Relaxed structures from a DFT study of Zn at the coincidence interface of Ir(111) with N-terminated TiN(111)

They can include metastable forms and reference structures, such as a clean host or a free molecule. Learned potentials proposed many of the starting structures, and made any amorphous part.

A periodic cell (Ir93N52Ti39Zn), relaxed in r2SCAN with the first 42 atoms held:
185
Lattice="10.8748 0 0 -5.4374 9.4178 0 0.0246 1.0838 21.7513" pbc="T T T"
Ti 7.55 0.943 17.796
Ti -0.409 1.743 17.827
Ti 2.505 2.425 17.762
Ti 5.468 3.04 17.786
Ti 0.479 4.67 17.812
Ti 3.389 5.272 17.8
Ti 1.255 7.512 17.805
Ti 4.16 8.182 17.803
Ti -3.866 8.955 17.81
Ti -0.899 9.644 17.826
Ti 8.428 3.881 17.874
Ti 6.262 5.952 17.871
Ti -1.74 6.808 17.893
N 5.825 1.366 18.747
N 0.884 2.955 18.691
N 3.794 3.553 18.684
N -2.586 10.158 18.69
N 8.801 2.199 18.814
N 6.695 4.219 18.769
N -1.159 5.136 18.775
N 1.765 5.807 18.752
N 4.616 6.474 18.802
N -3.465 7.292 18.777
N -0.461 7.974 18.8
N 5.375 9.483 18.754
N 2.506 8.688 18.97
Ir 9.23 3.09 20.644
Ir 5.172 5.687 20.643
Ir -1.414 7.909 20.645
Ir 1.109 3.146 20.675
Ir 3.842 3.274 20.67
Ir 6.533 3.368 20.664
Ir -0.319 5.431 20.665
Ir 2.393 5.567 20.666
Ir 1.184 7.924 20.712
Ir 3.858 7.929 20.713
Ir 6.763 7.881 20.669
Ir 2.51 10.25 20.707
Ir 5.287 10.157 20.667
Ir -2.848 10.258 20.674
Ir -0.138 10.369 20.663
Ir 7.953 5.562 20.823
Ir -0.231 1.308 1.111
Ir 2.492 1.341 1.101
Ir 7.89 1.32 1.106
Ir 5.185 1.371 1.108
Ir -1.6 3.643 1.147
Ir 1.109 3.661 1.11
Ir 3.825 3.706 1.109
Ir 6.523 3.719 1.146
Ir -0.199 6.026 1.11
Ir 2.485 6.028 1.137
Ir 5.218 6.075 1.104
Ir -4.261 8.4 1.109
Ir -1.558 8.414 1.116
Ir 1.124 8.408 1.138
Ir 3.866 8.394 1.133
Ir -2.894 6.066 1.152
Ir 9.285 0.546 3.323
Ir 1.127 0.557 3.327
Ir 3.838 0.561 3.344
Ir 6.564 0.552 3.318
Ir -0.239 2.902 3.332
Ir 2.48 2.909 3.333
Ir 5.21 2.905 3.343
Ir 7.923 2.9 3.336
Ir 1.136 5.26 3.333
Ir 3.86 5.271 3.334
Ir 6.579 5.259 3.331
Ir -2.947 7.613 3.349
Ir 2.497 7.615 3.323
Ir 5.221 7.617 3.316
Ir -1.587 5.255 3.357
Ir -0.219 7.622 3.351
Ir 2.5 4.488 5.543
Ir 1.141 2.128 5.557
Ir 3.839 2.13 5.557
Ir 6.549 2.125 5.551
Ir 9.286 2.118 5.556
Ir -0.213 4.477 5.554
Ir 5.213 4.468 5.551
Ir 7.938 4.472 5.567
Ir -1.582 6.835 5.551
Ir 1.136 6.835 5.556
Ir 3.857 6.818 5.554
Ir 6.575 6.82 5.551
Ir -2.955 9.191 5.558
Ir -0.243 9.193 5.556
Ir 2.482 9.188 5.556
Ir 5.204 9.18 5.551
Ir -0.229 1.341 7.736
Ir 7.891 1.334 7.74
Ir 3.854 8.378 7.735
Ir 2.448 1.371 7.816
Ir 5.159 1.361 7.778
Ir -1.556 3.676 7.764
Ir 1.194 3.742 7.78
Ir 3.878 3.703 7.759
Ir 6.574 3.654 7.802
Ir -2.932 6.021 7.767
Ir 5.221 5.973 7.779
Ir -0.21 6.067 7.772
Ir 2.528 6.083 7.786
Ir -4.337 8.373 7.764
Ir -1.629 8.413 7.778
Ir 1.103 8.432 7.768
Zn 9.254 0.53 9.916
Ir 6.378 0.705 9.936
Ir -0.003 2.936 9.948
Ir 2.731 3.116 9.937
Ir 6.679 5.105 9.936
Ir -1.508 5.22 9.938
Ir 1.211 5.379 9.933
Ir -3.034 7.539 9.94
Ir -0.28 7.7 9.934
Ir 2.461 7.817 9.938
Ir 3.645 0.572 9.97
Ir 8.121 2.776 9.953
Ir 5.114 7.346 9.951
Ir -4.554 9.807 9.966
N 3.72 3.607 11.659
N 4.62 6.57 11.748
N 5.922 1.405 11.766
N 8.743 2.15 11.81
N 0.761 2.861 11.816
N 6.661 4.401 11.8
N 1.647 5.755 11.845
N 2.566 8.672 11.795
N 5.434 9.466 11.794
N 2.979 0.672 11.864
N -1.301 5.082 11.914
N -3.317 7.276 11.899
N -0.374 7.923 11.906
Ti 4.242 1.924 12.617
Ti 4.94 4.847 12.625
Ti 7.091 2.695 12.728
Ti 2.065 4.043 12.684
Ti 2.926 6.988 12.739
Ti 1.277 1.17 12.773
Ti -0.887 3.356 12.786
Ti 7.901 5.583 12.813
Ti 0 6.225 12.801
Ti 5.849 7.76 12.773
Ti -2.025 8.428 12.807
Ti 0.901 9.157 12.778
Ti 3.77 9.905 12.886
N 5.428 3.128 14.045
N 7.525 0.954 14.097
N -0.425 1.701 14.103
N 2.509 2.418 14.063
N 8.349 3.86 14.118
N 0.41 4.585 14.117
N 3.362 5.3 14.053
N 6.268 6.041 14.109
N 1.271 7.476 14.116
N 4.192 8.201 14.092
N -3.768 8.936 14.12
N -0.824 9.652 14.102
N -1.677 6.757 14.154
Ti 3.783 3.619 15.218
Ti 5.866 1.4 15.265
Ti 8.742 2.162 15.314
Ti 0.799 2.904 15.268
Ti 6.681 4.338 15.298
Ti -1.268 5.08 15.334
Ti 1.716 5.796 15.286
Ti 4.622 6.541 15.281
Ti -3.361 7.261 15.328
Ti -0.389 7.945 15.329
Ti 2.527 8.67 15.311
Ti 5.408 9.443 15.309
Ti -2.501 10.144 15.266
N 4.182 1.919 16.434
N 2.111 4.107 16.437
N 1.247 1.216 16.453
N 7.106 2.638 16.489
N -0.84 3.387 16.489
N 5.021 4.814 16.462
N 7.937 5.551 16.526
N 0.019 6.285 16.498
N 2.934 6.997 16.503
N 5.835 7.727 16.498
N -2.095 8.45 16.487
N 0.843 9.167 16.506
N 3.756 9.897 16.516

A slab (Ir93N52Ti39Zn), relaxed in r2SCAN with the first 42 atoms held:
185
Lattice="10.8748 0 0 -5.4374 9.4178 0 0 0 32.82" pbc="T T F"
Ti 7.55 0.943 12.436
Ti 2.505 2.425 12.401
Ti 5.468 3.04 12.425
Ti 3.389 5.272 12.439
Ti 1.255 7.512 12.445
Ti 4.16 8.182 12.442
Ti -3.866 8.955 12.449
Ti 4.538 0.226 12.466
Ti -0.409 1.743 12.467
Ti 8.428 3.881 12.514
Ti 0.479 4.67 12.451
Ti 6.262 5.952 12.511
Ti -1.74 6.808 12.533
N 2.851 0.74 13.329
N 0.884 2.955 13.33
N 3.794 3.553 13.324
N 10.812 0.065 13.394
N 5.825 1.366 13.387
N 6.695 4.219 13.409
N -1.159 5.136 13.415
N 1.765 5.807 13.392
N 4.616 6.474 13.442
N -3.465 7.292 13.416
N -0.461 7.974 13.44
N 8.801 2.199 13.454
N 2.506 8.688 13.609
Ir -0.15 0.739 15.307
Ir 2.589 0.84 15.314
Ir 7.947 0.832 15.347
Ir 5.299 0.951 15.302
Ir -1.645 3.09 15.284
Ir 1.109 3.146 15.314
Ir 3.842 3.274 15.309
Ir 6.533 3.368 15.304
Ir -0.319 5.431 15.304
Ir 2.393 5.567 15.305
Ir 5.172 5.687 15.282
Ir -4.112 7.881 15.308
Ir -1.414 7.909 15.284
Ir 1.184 7.924 15.351
Ir 3.858 7.929 15.352
Ir -2.922 5.562 15.462
N 2.925 0.715 6.504
N 5.857 1.442 6.509
N 8.78 2.174 6.516
N 0.831 2.898 6.504
N 3.767 3.619 6.501
N 6.696 4.344 6.516
N -1.258 5.071 6.519
N 1.671 5.795 6.51
N 4.605 6.518 6.514
N -3.348 7.238 6.519
N -0.422 7.961 6.517
N 2.509 8.69 6.512
N 5.434 9.413 6.512
Ti 1.253 1.207 7.239
Ti 4.18 1.926 7.234
Ti 2.092 4.101 7.236
Ti 5.021 4.828 7.249
Ti 2.931 7 7.25
Ti 9.198 0.482 7.252
Ti 7.104 2.654 7.256
Ti -0.841 3.379 7.256
Ti -2.929 5.551 7.268
Ti 0.001 6.269 7.261
Ti 5.859 7.729 7.259
Ti -2.091 8.445 7.256
Ti 0.834 9.168 7.251
N 4.594 0.233 8.787
N 7.529 0.961 8.792
N -0.42 1.693 8.787
N 2.508 2.411 8.778
N 5.444 3.137 8.788
N 8.366 3.868 8.808
N 0.41 4.591 8.793
N 3.35 5.306 8.783
N 6.28 6.03 8.807
N -1.681 6.755 8.812
N 1.252 7.483 8.794
N 4.181 8.206 8.792
N -3.766 8.923 8.794
Ti 10.839 0.027 9.909
Ti 2.919 0.706 9.874
Ti 5.848 1.399 9.902
Ti 8.75 2.167 9.926
Ti 0.819 2.911 9.877
Ti 3.782 3.62 9.865
Ti 6.695 4.333 9.918
Ti -1.253 5.077 9.928
Ti 1.712 5.805 9.905
Ti 4.616 6.544 9.922
Ti -3.357 7.244 9.926
Ti -0.401 7.939 9.931
Ti 2.511 8.685 9.914
N 9.194 0.479 11.139
N 1.239 1.211 11.084
N 4.182 1.914 11.078
N 7.116 2.635 11.124
N -0.839 3.385 11.118
N 2.102 4.109 11.08
N 5.026 4.821 11.108
N 0.012 6.288 11.13
N 2.932 7.006 11.136
N 5.836 7.729 11.127
N -2.101 8.445 11.119
N 0.84 9.166 11.138
N -2.93 5.551 11.16
Ir 1.195 0.067 17.504
Ir 3.901 0.08 17.518
Ir 6.59 0.082 17.529
Ir 9.326 0.065 17.528
Ir -0.204 2.394 17.506
Ir 2.517 2.422 17.496
Ir 7.919 2.41 17.5
Ir 5.213 2.457 17.503
Ir -1.571 4.728 17.543
Ir 1.136 4.745 17.504
Ir 3.849 4.791 17.506
Ir 6.551 4.806 17.538
Ir -2.876 7.148 17.546
Ir -0.174 7.114 17.515
Ir 2.508 7.117 17.532
Ir 5.238 7.161 17.5
Ir 1.156 1.636 19.725
Ir 3.873 1.645 19.741
Ir 6.591 1.645 19.717
Ir 9.309 1.633 19.724
Ir -0.21 3.986 19.728
Ir 2.511 3.987 19.737
Ir 5.234 3.996 19.744
Ir 7.949 3.989 19.732
Ir -1.567 6.343 19.748
Ir 1.158 6.339 19.733
Ir 6.589 6.346 19.733
Ir 3.871 6.351 19.735
Ir -2.919 8.693 19.741
Ir -0.189 8.707 19.742
Ir 2.519 8.699 19.722
Ir 5.24 8.7 19.714
Ir -4.278 7.919 21.949
Ir -0.207 0.85 21.952
Ir 2.514 0.86 21.963
Ir 5.241 0.853 21.96
Ir 7.951 0.85 21.956
Ir -1.57 3.207 21.959
Ir 1.167 3.207 21.95
Ir 3.875 3.201 21.968
Ir 6.576 3.214 21.952
Ir -2.924 5.561 21.963
Ir -0.199 5.551 21.962
Ir 2.515 5.568 21.963
Ir 5.233 5.562 21.969
Ir -1.563 7.911 21.978
Ir 1.165 7.917 21.965
Ir 3.879 7.902 21.952
Ir 1.142 0.062 24.149
Ir 3.89 0.072 24.147
Ir -2.927 7.13 24.14
Ir -0.189 7.138 24.145
Ir 6.602 0.073 24.157
Ir 9.315 0.057 24.155
Ir -0.227 2.409 24.157
Ir 2.53 2.431 24.163
Ir 7.939 2.43 24.158
Ir 5.231 2.467 24.21
Ir -1.576 4.767 24.154
Ir 1.175 4.782 24.15
Ir 3.876 4.778 24.203
Ir 6.538 4.771 24.208
Ir 2.553 7.107 24.206
Ir 5.204 7.091 24.202
Ir 1.166 1.596 26.327
Ir 3.845 1.608 26.308
Ir 6.629 1.638 26.309
Ir 2.383 3.914 26.299
Ir -0.234 4.021 26.327
Ir 7.934 3.978 26.306
Ir -1.544 6.344 26.326
Ir 1.117 6.335 26.305
Ir 6.711 6.416 26.292
Ir -2.913 8.714 26.328
Ir -0.169 8.719 26.327
Ir 2.533 8.729 26.309
Ir 5.216 8.692 26.306
Zn 9.337 1.649 26.602

A slab (Ir93N52Ti39Zn), relaxed in r2SCAN with the first 42 atoms held:
185
Lattice="10.8748 0 0 -5.4374 9.4178 0 0 0 32.82" pbc="T T F"
Ti 7.55 0.943 12.436
Ti 2.505 2.425 12.401
Ti 5.468 3.04 12.425
Ti 3.389 5.272 12.439
Ti 1.255 7.512 12.445
Ti 4.16 8.182 12.442
Ti -3.866 8.955 12.449
Ti 4.538 0.226 12.466
Ti -0.409 1.743 12.467
Ti 8.428 3.881 12.514
Ti 0.479 4.67 12.451
Ti 6.262 5.952 12.511
Ti -1.74 6.808 12.533
N 2.851 0.74 13.329
N 0.884 2.955 13.33
N 3.794 3.553 13.324
N 10.812 0.065 13.394
N 5.825 1.366 13.387
N 6.695 4.219 13.409
N -1.159 5.136 13.415
N 1.765 5.807 13.392
N 4.616 6.474 13.442
N -3.465 7.292 13.416
N -0.461 7.974 13.44
N 8.801 2.199 13.454
N 2.506 8.688 13.609
Ir -0.15 0.739 15.307
Ir 2.589 0.84 15.314
Ir 7.947 0.832 15.347
Ir 5.299 0.951 15.302
Ir -1.645 3.09 15.284
Ir 1.109 3.146 15.314
Ir 3.842 3.274 15.309
Ir 6.533 3.368 15.304
Ir -0.319 5.431 15.304
Ir 2.393 5.567 15.305
Ir 5.172 5.687 15.282
Ir -4.112 7.881 15.308
Ir -1.414 7.909 15.284
Ir 1.184 7.924 15.351
Ir 3.858 7.929 15.352
Ir -2.922 5.562 15.462
N 2.925 0.715 6.504
N 5.857 1.442 6.509
N 8.781 2.174 6.516
N 0.832 2.898 6.504
N 3.768 3.619 6.5
N 6.696 4.344 6.517
N -1.258 5.071 6.519
N 1.671 5.795 6.51
N 4.605 6.517 6.514
N -3.347 7.237 6.519
N -0.422 7.96 6.517
N 2.509 8.69 6.511
N 5.435 9.413 6.511
Ti 1.253 1.207 7.239
Ti 4.18 1.926 7.234
Ti 2.093 4.101 7.236
Ti 5.021 4.828 7.25
Ti 2.932 7 7.25
Ti 9.198 0.482 7.252
Ti 7.104 2.653 7.256
Ti -0.841 3.379 7.256
Ti -2.928 5.551 7.268
Ti 0.001 6.269 7.261
Ti 5.859 7.729 7.259
Ti -2.091 8.445 7.256
Ti 0.834 9.167 7.251
N 4.594 0.233 8.787
N 7.529 0.962 8.792
N -0.42 1.693 8.787
N 2.508 2.41 8.777
N 5.444 3.137 8.788
N 8.367 3.868 8.808
N 0.41 4.591 8.793
N 3.35 5.306 8.782
N 6.28 6.029 8.807
N -1.681 6.755 8.811
N 1.252 7.483 8.793
N 4.181 8.206 8.791
N -3.767 8.923 8.794
Ti 10.839 0.026 9.909
Ti 2.919 0.706 9.874
Ti 5.849 1.399 9.902
Ti 8.75 2.166 9.926
Ti 0.819 2.911 9.877
Ti 3.781 3.62 9.865
Ti 6.695 4.333 9.919
Ti -1.253 5.076 9.927
Ti 1.712 5.804 9.905
Ti 4.616 6.544 9.922
Ti -3.357 7.244 9.926
Ti -0.402 7.939 9.931
Ti 2.511 8.685 9.913
N 9.194 0.479 11.139
N 1.239 1.211 11.084
N 4.182 1.914 11.078
N 7.115 2.634 11.123
N -0.84 3.385 11.118
N 2.102 4.109 11.08
N 5.027 4.821 11.108
N 0.012 6.288 11.129
N 2.932 7.006 11.136
N 5.837 7.729 11.127
N -2.101 8.445 11.119
N 0.84 9.165 11.138
N -2.93 5.551 11.16
Ir 1.197 0.067 17.503
Ir 3.902 0.08 17.515
Ir 6.588 0.082 17.528
Ir 9.326 0.064 17.527
Ir -0.204 2.394 17.505
Ir 2.517 2.42 17.495
Ir 7.919 2.409 17.499
Ir 5.213 2.455 17.502
Ir -1.57 4.728 17.543
Ir 1.135 4.745 17.504
Ir 3.849 4.791 17.512
Ir 6.552 4.806 17.539
Ir -2.876 7.15 17.547
Ir -0.175 7.114 17.513
Ir 2.507 7.117 17.532
Ir 5.239 7.162 17.502
Ir 1.155 1.638 19.725
Ir 3.872 1.645 19.739
Ir 6.591 1.645 19.716
Ir 9.309 1.633 19.723
Ir -0.209 3.986 19.729
Ir 2.51 3.987 19.738
Ir 5.236 3.997 19.744
Ir 7.949 3.987 19.732
Ir -1.568 6.34 19.75
Ir 1.157 6.338 19.733
Ir 6.591 6.346 19.732
Ir 3.873 6.352 19.736
Ir -2.92 8.694 19.742
Ir -0.193 8.706 19.742
Ir 2.518 8.7 19.719
Ir 5.238 8.702 19.715
Ir -4.277 7.921 21.948
Ir -0.207 0.854 21.952
Ir 2.512 0.86 21.962
Ir 5.24 0.851 21.957
Ir 7.954 0.854 21.953
Ir -1.567 3.201 21.959
Ir 1.164 3.203 21.959
Ir 3.874 3.196 21.97
Ir 6.579 3.21 21.954
Ir -0.201 5.547 21.966
Ir -2.922 5.559 21.964
Ir 2.51 5.566 21.967
Ir 5.237 5.56 21.973
Ir -1.566 7.911 21.973
Ir 1.155 7.925 21.952
Ir 3.877 7.912 21.954
Ir -2.925 7.128 24.147
Ir -0.191 7.138 24.148
Ir 2.533 7.125 24.149
Ir 1.132 0.068 24.157
Ir 3.89 0.066 24.152
Ir 6.611 0.075 24.164
Ir 9.314 0.084 24.191
Ir -0.232 2.405 24.195
Ir 2.536 2.435 24.173
Ir 7.955 2.419 24.181
Ir 5.233 2.457 24.197
Ir -1.576 4.758 24.159
Ir 1.171 4.78 24.152
Ir 3.888 4.774 24.195
Ir 6.554 4.762 24.193
Ir 5.218 7.101 24.162
Ir 1.189 1.611 26.307
Ir 3.851 1.595 26.311
Ir 6.623 1.665 26.291
Ir 2.419 3.95 26.306
Ir -0.212 4.031 26.307
Ir 7.925 3.958 26.292
Ir -1.558 6.339 26.329
Ir 1.126 6.337 26.325
Ir 6.677 6.403 26.307
Ir -2.924 8.704 26.337
Ir -0.172 8.718 26.331
Ir 2.537 8.703 26.301
Ir 5.203 8.67 26.308
Zn 3.852 6.28 26.479

A slab (Ir93N52Ti39Zn), relaxed in r2SCAN with the first 42 atoms held:
185
Lattice="10.8748 0 0 -5.4374 9.4178 0 0 0 32.82" pbc="T T F"
Ti 7.55 0.943 12.436
Ti 2.505 2.425 12.401
Ti 5.468 3.04 12.425
Ti 3.389 5.272 12.439
Ti 1.255 7.512 12.445
Ti 4.16 8.182 12.442
Ti -3.866 8.955 12.449
Ti 4.538 0.226 12.466
Ti -0.409 1.743 12.467
Ti 8.428 3.881 12.514
Ti 0.479 4.67 12.451
Ti 6.262 5.952 12.511
Ti -1.74 6.808 12.533
N 2.851 0.74 13.329
N 0.884 2.955 13.33
N 3.794 3.553 13.324
N 10.812 0.065 13.394
N 5.825 1.366 13.387
N 6.695 4.219 13.409
N -1.159 5.136 13.415
N 1.765 5.807 13.392
N 4.616 6.474 13.442
N -3.465 7.292 13.416
N -0.461 7.974 13.44
N 8.801 2.199 13.454
N 2.506 8.688 13.609
Ir -0.15 0.739 15.307
Ir 2.589 0.84 15.314
Ir 7.947 0.832 15.347
Ir 5.299 0.951 15.302
Ir -1.645 3.09 15.284
Ir 1.109 3.146 15.314
Ir 3.842 3.274 15.309
Ir 6.533 3.368 15.304
Ir -0.319 5.431 15.304
Ir 2.393 5.567 15.305
Ir 5.172 5.687 15.282
Ir -4.112 7.881 15.308
Ir -1.414 7.909 15.284
Ir 1.184 7.924 15.351
Ir 3.858 7.929 15.352
Ir -2.922 5.562 15.462
Zn 3.35 5.318 5.404
N 3.752 3.679 6.447
N 2.929 0.726 6.489
N 5.844 1.455 6.494
N 8.78 2.176 6.504
N 0.837 2.9 6.519
N 6.693 4.351 6.53
N -1.243 5.078 6.504
N 1.731 5.78 6.453
N 4.562 6.479 6.459
N -3.355 7.239 6.503
N -0.416 7.956 6.499
N 2.506 8.687 6.523
N 5.433 9.4 6.495
Ti 4.174 1.934 7.227
Ti 0.009 6.274 7.249
Ti 9.204 0.498 7.27
Ti 1.252 1.184 7.258
Ti 7.109 2.644 7.276
Ti -0.857 3.38 7.278
Ti -2.906 5.565 7.285
Ti 5.861 7.727 7.252
Ti -2.09 8.446 7.263
Ti 0.814 9.183 7.268
Ti 2.029 4.045 7.37
Ti 5.104 4.813 7.385
Ti 2.912 7.089 7.388
N 4.598 0.237 8.748
N 2.511 2.422 8.748
N 7.526 0.97 8.771
N -0.426 1.685 8.766
N 5.436 3.147 8.758
N 8.377 3.868 8.787
N 0.428 4.593 8.761
N 3.352 5.307 8.81
N 6.269 6.027 8.773
N -1.678 6.753 8.772
N 1.261 7.475 8.759
N 4.177 8.194 8.759
N -3.771 8.924 8.754
Ti 10.826 0.01 9.915
Ti 2.91 0.702 9.879
Ti 5.846 1.411 9.907
Ti 8.753 2.164 9.931
Ti 0.807 2.893 9.911
Ti 3.782 3.625 9.901
Ti -1.237 5.078 9.932
Ti 1.715 5.805 9.937
Ti -3.353 7.234 9.93
Ti -0.395 7.949 9.931
Ti 2.505 8.701 9.945
Ti 6.72 4.33 9.953
Ti 4.609 6.533 9.951
N 9.195 0.481 11.143
N 1.242 1.208 11.081
N 4.18 1.909 11.076
N 7.117 2.634 11.126
N -0.837 3.382 11.12
N 2.098 4.103 11.089
N 5.032 4.819 11.118
N 0.01 6.29 11.128
N 2.932 7.01 11.147
N 5.841 7.731 11.126
N -2.101 8.447 11.108
N 0.834 9.168 11.138
N -2.926 5.555 11.156
Ir 1.195 0.067 17.503
Ir 3.901 0.079 17.518
Ir 6.59 0.082 17.528
Ir 9.327 0.065 17.526
Ir -0.204 2.394 17.505
Ir 2.517 2.421 17.495
Ir 7.919 2.41 17.497
Ir 5.213 2.456 17.503
Ir -1.57 4.728 17.542
Ir 1.135 4.745 17.504
Ir 3.849 4.791 17.509
Ir 6.552 4.806 17.538
Ir -2.876 7.149 17.546
Ir -0.175 7.114 17.514
Ir 2.507 7.118 17.531
Ir 5.238 7.162 17.5
Ir 1.156 1.637 19.725
Ir 3.873 1.646 19.742
Ir 6.591 1.645 19.716
Ir 9.309 1.633 19.722
Ir -0.21 3.987 19.728
Ir 2.51 3.987 19.735
Ir 5.235 3.996 19.744
Ir 7.948 3.989 19.732
Ir -1.568 6.343 19.748
Ir 1.158 6.338 19.734
Ir 6.588 6.345 19.732
Ir 3.871 6.35 19.734
Ir -2.92 8.693 19.741
Ir -0.189 8.707 19.742
Ir 2.519 8.699 19.721
Ir 5.239 8.7 19.714
Ir -4.277 7.921 21.948
Ir -0.209 0.853 21.95
Ir 2.512 0.86 21.963
Ir 5.243 0.852 21.958
Ir 7.955 0.852 21.954
Ir -1.569 3.203 21.957
Ir 1.163 3.205 21.956
Ir 3.874 3.2 21.972
Ir 6.58 3.211 21.953
Ir -0.2 5.549 21.963
Ir -2.922 5.56 21.962
Ir 2.514 5.568 21.967
Ir 5.235 5.563 21.972
Ir -1.564 7.911 21.976
Ir 1.165 7.92 21.963
Ir 3.878 7.908 21.953
Ir 1.133 0.065 24.147
Ir 3.891 0.069 24.145
Ir 1.175 4.784 24.148
Ir -2.926 7.13 24.139
Ir -0.192 7.14 24.143
Ir 6.608 0.077 24.161
Ir 9.312 0.072 24.175
Ir -0.237 2.404 24.189
Ir 2.531 2.431 24.16
Ir 7.952 2.42 24.179
Ir 5.228 2.465 24.197
Ir -1.579 4.758 24.152
Ir 3.879 4.781 24.199
Ir 6.541 4.772 24.198
Ir 2.55 7.107 24.193
Ir 5.206 7.093 24.191
Ir 1.175 1.6 26.3
Ir 3.845 1.605 26.306
Ir 6.617 1.668 26.286
Ir 2.385 3.916 26.294
Ir -0.227 4.028 26.299
Ir 7.924 3.958 26.29
Ir -1.55 6.345 26.325
Ir 1.113 6.337 26.303
Ir 6.707 6.416 26.293
Ir -2.915 8.711 26.327
Ir -0.168 8.719 26.328
Ir 2.555 8.706 26.286
Ir 5.191 8.694 26.289

A slab (Ir93N52Ti39Zn), relaxed in r2SCAN with the first 42 atoms held:
185
Lattice="10.8748 0 0 -5.4374 9.4178 0 0 0 32.82" pbc="T T F"
Ti 7.55 0.943 12.436
Ti 2.505 2.425 12.401
Ti 5.468 3.04 12.425
Ti 3.389 5.272 12.439
Ti 1.255 7.512 12.445
Ti 4.16 8.182 12.442
Ti -3.866 8.955 12.449
Ti 4.538 0.226 12.466
Ti -0.409 1.743 12.467
Ti 8.428 3.881 12.514
Ti 0.479 4.67 12.451
Ti 6.262 5.952 12.511
Ti -1.74 6.808 12.533
N 2.851 0.74 13.329
N 0.884 2.955 13.33
N 3.794 3.553 13.324
N 10.812 0.065 13.394
N 5.825 1.366 13.387
N 6.695 4.219 13.409
N -1.159 5.136 13.415
N 1.765 5.807 13.392
N 4.616 6.474 13.442
N -3.465 7.292 13.416
N -0.461 7.974 13.44
N 8.801 2.199 13.454
N 2.506 8.688 13.609
Ir -0.15 0.739 15.307
Ir 2.589 0.84 15.314
Ir 7.947 0.832 15.347
Ir 5.299 0.951 15.302
Ir -1.645 3.09 15.284
Ir 1.109 3.146 15.314
Ir 3.842 3.274 15.309
Ir 6.533 3.368 15.304
Ir -0.319 5.431 15.304
Ir 2.393 5.567 15.305
Ir 5.172 5.687 15.282
Ir -4.112 7.881 15.308
Ir -1.414 7.909 15.284
Ir 1.184 7.924 15.351
Ir 3.858 7.929 15.352
Ir -2.922 5.562 15.462
Zn 4.185 1.924 5.28
N 2.991 0.773 6.446
N 5.781 1.464 6.45
N 3.792 3.536 6.443
N 0.011 0.001 6.494
N 8.775 2.176 6.497
N 0.846 2.893 6.484
N 6.692 4.336 6.495
N -1.254 5.069 6.51
N 1.678 5.781 6.492
N 4.611 6.506 6.496
N -3.334 7.244 6.501
N -0.419 7.969 6.494
N 2.504 8.692 6.491
Ti 9.202 0.483 7.248
Ti 1.264 1.209 7.229
Ti 7.1 2.654 7.243
Ti 2.101 4.091 7.226
Ti 5.024 4.823 7.239
Ti 2.935 6.998 7.246
Ti -2.08 8.449 7.246
Ti 0.835 9.166 7.24
Ti -0.843 3.376 7.261
Ti -2.922 5.555 7.271
Ti 0.009 6.262 7.263
Ti 5.866 7.729 7.256
Ti 4.193 1.92 7.709
N 4.598 0.224 8.775
N 7.518 0.963 8.764
N -0.419 1.69 8.759
N 2.507 2.412 8.769
N 5.451 3.134 8.777
N 8.374 3.861 8.781
N 0.417 4.598 8.768
N 3.357 5.293 8.754
N 6.279 6.031 8.78
N -1.687 6.754 8.787
N 1.258 7.485 8.763
N 4.182 8.205 8.762
N -3.756 8.933 8.766
Ti 10.834 0.022 9.904
Ti 2.887 0.672 9.948
Ti 8.776 2.173 9.919
Ti 0.854 2.905 9.876
Ti 3.771 3.667 9.938
Ti 6.679 4.304 9.92
Ti -1.254 5.077 9.925
Ti 1.69 5.823 9.897
Ti 4.615 6.549 9.915
Ti -3.363 7.218 9.92
Ti -0.414 7.977 9.928
Ti 2.515 8.684 9.908
Ti 5.891 1.392 9.968
N 9.196 0.478 11.131
N 1.228 1.213 11.091
N 4.181 1.912 11.102
N 7.128 2.639 11.131
N -0.852 3.386 11.114
N 2.095 4.118 11.087
N 5.032 4.831 11.119
N 0.02 6.277 11.124
N 2.932 7.009 11.127
N 5.835 7.728 11.118
N -2.104 8.434 11.129
N -2.92 5.56 11.155
N 0.847 9.153 11.151
Ir 1.196 0.067 17.503
Ir 3.901 0.08 17.517
Ir 6.59 0.083 17.528
Ir 9.326 0.065 17.526
Ir -0.204 2.394 17.505
Ir 2.517 2.421 17.495
Ir 7.919 2.41 17.498
Ir 5.213 2.456 17.502
Ir -1.571 4.728 17.541
Ir 1.134 4.746 17.504
Ir 3.848 4.791 17.509
Ir 6.552 4.807 17.538
Ir -2.876 7.148 17.546
Ir -0.175 7.114 17.514
Ir 2.506 7.118 17.53
Ir 5.238 7.163 17.498
Ir 1.156 1.637 19.725
Ir 3.872 1.647 19.742
Ir 6.591 1.646 19.716
Ir 9.309 1.634 19.722
Ir -0.21 3.987 19.728
Ir 2.509 3.988 19.735
Ir 5.234 3.997 19.744
Ir 7.948 3.989 19.732
Ir -1.568 6.344 19.748
Ir 1.158 6.339 19.734
Ir 6.588 6.346 19.732
Ir 3.871 6.351 19.733
Ir -2.921 8.693 19.74
Ir -0.19 8.708 19.741
Ir 2.518 8.699 19.721
Ir 5.238 8.701 19.713
Ir -0.21 0.854 21.95
Ir -4.278 7.922 21.947
Ir 2.511 0.861 21.963
Ir 5.242 0.853 21.958
Ir 7.955 0.853 21.954
Ir -1.57 3.204 21.956
Ir 1.162 3.206 21.955
Ir 3.874 3.201 21.972
Ir 6.58 3.212 21.953
Ir -0.201 5.55 21.962
Ir -2.923 5.561 21.962
Ir 2.513 5.569 21.967
Ir 5.235 5.564 21.972
Ir -1.564 7.912 21.976
Ir 1.164 7.921 21.963
Ir 3.878 7.909 21.952
Ir 1.132 0.066 24.147
Ir 3.89 0.07 24.145
Ir 1.174 4.785 24.147
Ir -2.927 7.131 24.139
Ir -0.192 7.142 24.143
Ir 6.607 0.078 24.161
Ir 9.312 0.074 24.175
Ir -0.238 2.405 24.189
Ir 2.53 2.432 24.16
Ir 7.951 2.421 24.18
Ir 5.228 2.467 24.197
Ir -1.58 4.759 24.152
Ir 3.879 4.782 24.199
Ir 6.54 4.773 24.197
Ir 2.55 7.108 24.192
Ir 5.206 7.094 24.191
Ir 1.174 1.601 26.299
Ir 3.845 1.606 26.306
Ir 6.617 1.669 26.286
Ir 2.385 3.917 26.294
Ir -0.227 4.029 26.299
Ir 7.923 3.959 26.289
Ir -1.55 6.346 26.324
Ir 1.112 6.338 26.303
Ir 6.707 6.417 26.292
Ir -2.915 8.712 26.327
Ir -0.168 8.72 26.328
Ir 2.554 8.706 26.285
Ir 5.191 8.695 26.289
